Computed values

r2SCAN+rVV10 predicts that Ti-substituted Hf0.5Zr0.5O2 (monoclinic, P21/c) with a Ti cation fraction of 3.12% (cell and ions relaxed to zero stress, single Zr16Hf15TiO64 SQS cell) has a mean static permittivity (at fixed strain) of 19.2, a lowest principal static permittivity (at fixed strain) of 15.5, a middle principal static permittivity (at fixed strain) of 20.1 and a highest principal static permittivity (at fixed strain) of 21.9.
r2SCAN+rVV10 predicts that polar orthorhombic (Pca21) ZrO2 with Sr on 6.25% of the cation sites and compensating vacancies on 3.12% of the O sites (cell and ions relaxed to zero stress, single Zr30Sr2O62 SQS cell) has a mean static permittivity (at fixed strain) of 25.5, a static permittivity along the long axis a (at fixed strain) of 22.2, a static permittivity along b (at fixed strain) of 25.6 and a static permittivity along the polar axis c (at fixed strain) of 28.8.